Computed values

Compound & Symmetry & Case & Method & Remark & Result \\
\hline
rhombohedral ScSiO & R-3m & - & PBEsol & - & lowest optical phonon frequency at Γ (imaginary shown as negative) 156.7 cm-1; strong-absorption onset (α = 10 μm⁻¹) 1.390 eV; reflectivity at 589 nm 37.89 %; refractive index at 589 nm 3.859; k (589 nm) 1.115; refractive index at 193 nm 1.839 \\
orthorhombic MnFe5CoNi & Immm & - & MEAM (force field) & - & lowest optical phonon frequency at Γ (imaginary shown as negative) 64.47 cm-1 \\
rhombohedral zinc germanate (Zn2GeO4) & R-3 & -3% strain along [0001], no Poisson relaxation & PET-OMAD-S+D3(BJ) (machine-learned potential) & - & lowest optical phonon frequency at Γ (imaginary shown as negative) 46.99 cm-1 \\
orthorhombic InNbF8 & Amm2 & - & PET-MAD-S 1.6+D3(BJ) (machine-learned potential) & - & lowest optical phonon frequency at Γ (imaginary shown as negative) 50.78 cm-1 \\
rhombohedral Ba6Tc2N6O & R-3 & - & r2SCAN & - & lowest optical phonon frequency at Γ (imaginary shown as negative) 57.27 cm-1 \\
monoclinic Mg2MoN3 & C2/c & - & PBEsol & - & lowest optical phonon frequency at Γ (imaginary shown as negative) -123.8 cm-1 \\
rhombohedral Pb3Cd2Te5 & R-3m & - & MACE-MPA-0 (machine-learned potential) & - & lowest optical phonon frequency at Γ (imaginary shown as negative) 22.53 cm-1 \\
trigonal SrAg2SeTe & P3m1 & - & PBEsol & - & lowest optical phonon frequency at Γ (imaginary shown as negative) 39.99 cm-1 \\
hexagonal Ti3Ni13 & P-6m2 & - & MACE-MPA-0 (machine-learned potential) & - & lowest optical phonon frequency at Γ (imaginary shown as negative) 99.23 cm-1 \\
rhombohedral In2Al2PSb3 & R3m & - & PET-OMAD-S (machine-learned potential) & - & lowest optical phonon frequency at Γ (imaginary shown as negative) 20.52 cm-1 \\
Co2BiSbO6 & R-3 & - & PET-OMat-S (machine-learned potential) & - & lowest optical phonon frequency at Γ (imaginary shown as negative) 91.00 cm-1 \\
InAlSbAs & Pmm2 & - & LDA & - & lowest optical phonon frequency at Γ (imaginary shown as negative) 56.68 cm-1 \\
Mg2HgZnTe4 & Cm & - & PET-OMAD-S (machine-learned potential) & - & lowest optical phonon frequency at Γ (imaginary shown as negative) 20.58 cm-1 \\
Al2Ir & I41/amd & - & MACE-MPA-0 (machine-learned potential) & - & lowest optical phonon frequency at Γ (imaginary shown as negative) 24.57 cm-1 \\
tetragonal Mn2Ni3 & I4/mmm & - & MACE-MPA-0 (machine-learned potential) & not the ground state; doubtful: it relaxed to a cell whose proportions differ from the given one's by over 8% & lowest optical phonon frequency at Γ (imaginary shown as negative) 147.7 cm-1 \\
cubic TaIrCo4 & F-43m & - & PBEsol & - & lowest optical phonon frequency at Γ (imaginary shown as negative) 104.6 cm-1 \\